Simulation summary

Lu2SiI2 (R-3m); rev-vdW-DF2; formation enthalpy -1.08 eV per atom
KAg3O4 (Pm-3n); DFT (r2SCAN); formation enthalpy -0.45 eV per atom
RhPt2Bi3 (P3m1); r²SCAN+D4; formation enthalpy -0.11 eV per atom
MgMoTe2Cl2 (P3m1); rev-vdW-DF2; formation enthalpy -1.14 eV per atom
Ba2CdWO6 (P-3m1); hybrid DFT (HSE06); formation enthalpy -2.22 eV per atom
ordered BCl1.5I1.5 (P-6); r²SCAN+rVV10; formation enthalpy -0.60 eV per atom
YRhGa2 (Cmcm); DFT (r2SCAN); formation enthalpy -0.85 eV per atom
MgZnNF (P4/mmm); DFT (r2SCAN); formation enthalpy -1.45 eV per atom
Tl2NiSiSe4 (I4/mcm); r²SCAN+rVV10; formation enthalpy -0.46 eV per atom
rock-salt cesium fluoride (Fm-3m); r²SCAN+rVV10; formation enthalpy -2.92 eV per atom [expt.: formation enthalpy = -553 kJ/mol, or -2.87 eV/atom (298 K)]
CaICl2 (P2/m); r²SCAN+rVV10; formation enthalpy -2.02 eV per atom
Y2HgS4 (Fd-3m); DFT (r2SCAN); formation enthalpy -1.77 eV per atom
SrGeS2 (P21); DFT (r2SCAN); formation enthalpy -1.39 eV per atom
LiScIrAl (F-43m); DFT (r2SCAN); formation enthalpy -0.77 eV per atom
Ca2RhAg (Fm-3m); DFT (r2SCAN); formation enthalpy -0.30 eV per atom
TiSiS (P4/nmm); DFT (r2SCAN); formation enthalpy -1.07 eV per atom